Simulation summary

1. Hf2Au/Ga2AsP(001) interface: r2SCAN interfacial energy σ 0.37 J/m²